tantalum impurity at the (20-21)[1-210] symmetric tilt boundary in hexagonal close-packed ruthenium, substituting for Ru 2.2 Å from the boundary plane, one solute atom per 0.72 nm²; r2SCAN (remark: this method missed its lab check); segregation energy relative to a substitutional site in bulk Ru (negative = favorable segregation) -0.08 eV
interfacial Si in the Ru(0001)/Ti-TiN(111) coincidence interface (Ti-terminated TiN), substituting on the most compressed Ru site, one solute atom per 1.01 nm², matched at 16:13 surface cells, rotated by 13.9°, TiN strained by 0.3% and 0.3%; r2SCAN (remark: not checked against measurements; an idealized interface, with no sites tried inside the TiN); segregation energy relative to a substitutional site in bulk Ru (negative = favorable segregation) -0.20 eV
silicon at the coincidence interface joining Ru(0001) to bcc Ta(110), substituting on the most open Ru site, one solute atom per 0.76 nm², matched at 6:5 surface cells, rotated by 19.5°, Ta strained by 0.2% and -1.8%; r2SCAN (remark: not checked against measurements; an idealized interface, with no sites tried inside the Ta); segregation energy relative to a substitutional site in bulk Ru (negative = favorable segregation) -0.43 eV
molybdenum segregated at the Ru(0001)∥Ta-terminated WC-type TaN(0001) coincidence interface, one solute atom per 1.01 nm², matched at 16:13 surface cells, rotated by 13.9°, TaN strained by 2.2% and 2.2%; RPBE (remark: not checked against measurements; an idealized interface, with no sites tried inside the TaN); E_seg at the most favorable segregation site, relative to a substitutional site in bulk Ru (negative if bound) -0.11 eV
Zn at the coincidence boundary between Ru (0001) and 3C-SiC (111) terminated by Si, one solute atom per 0.76 nm², matched at 4:3 surface cells, rotated by 30°, SiC strained by 1.4% and 1.4%; PBEsol (remark: not checked against measurements; an idealized interface, with no sites tried inside the SiC); E_seg at the most favorable segregation site, relative to a substitutional site in bulk Ru (negative if bound) -0.68 eV
Ru(0001)/β-Si3N4(0001) CSL heterointerface containing Zn, substituting on the most compressed Ru site, one solute atom per 1.58 nm², matched at 25:3 surface cells, rotated by 30°, Si3N4 strained by 2.6% and 2.6%; r2SCAN (remark: not checked against measurements; an idealized interface, with no sites tried inside the Si3N4); segregation energy relative to a substitutional site in bulk Ru (negative = favorable segregation) -0.17 eV
P-segregated Ru(0001)/α-quartz SiO2(0001) coincidence interface, O-terminated, substituting on the most compressed Ru site, one solute atom per 0.82 nm², matched at 13:4 surface cells, rotated by 13.9°, SiO2 strained by -0.9% and -0.9%; r2SCAN (remark: not checked against measurements; an idealized interface, with no sites tried inside the SiO2); segregation energy relative to a substitutional site in bulk Ru (negative = favorable segregation) -1.29 eV